Computed values

Q: What does DFT (PBEsol) give for the step along [001] on the (110) surface of MoSi₂ (C11b structure, unreconstructed, one layer high, from the vicinal (530) surface with terraces 9.0 Å wide, mean over the Si atoms with 8 neighbours within 3.13 Å)?
A: The outward displacement from the bulk site (normal to the vicinal surface) is -0.03 Å and the mean change in its bond lengths from the bulk is -0.5 %.

Task: estimate the DFT (PBEsol) result for the step along [1-10] on the (110) surface of NiAl (Pm-3m) (unreconstructed, one layer high, from the vicinal (5 5 -1) surface with terraces 14.3 Å wide, second lowest-energy edge termination in PBEsol at midway chemical potentials, whose least coordinated atom is Ni with 7 neighbours, with 0.5 fewer Al atoms per period than the crystal and its terraces would have, for the Al atom with 9 neighbours within 2.98 Å).
Answer: outward displacement from the bulk site (normal to the vicinal surface) 0.01 Å and mean change in its bond lengths from the bulk 0.0 %

Q: What does DFT (PBEsol) give for the step along [1-10] on the (110) surface of Ta (Im-3m) (unreconstructed, one layer high, from the vicinal (9 9 -2) surface with terraces 14.8 Å wide, for the Ta atom with 7 neighbours within 3.41 Å)?
A: The outward displacement from the bulk site (normal to the vicinal surface) is -0.30 Å, the mean change in its bond lengths from the bulk is -4.6 % and the centre of its occupied d states (relative to the Fermi level) is -1.44 eV.

Q: What does DFT (PBEsol) give for the A step (close-packed, with a square microfacet) on the (111) surface of CoSi₂ (CaF2 type, unreconstructed, intact Si-Co-Si terrace layer, step height 1 layer, vicinal plane (113), terrace width 5.4 Å, 3rd lowest-energy edge (PBEsol, midpoint μ), min. CN = 4 at Co, ΔN_Si = −1 per period vs. bulk + terraces, for Co with CN = 4 (r_cut = 2.76 Å))?
A: The outward displacement from the bulk site (normal to the vicinal surface) is -0.13 Å, the mean change in its bond lengths from the bulk is -2.9 % and the centre of its occupied d states (relative to the Fermi level) is -1.56 eV.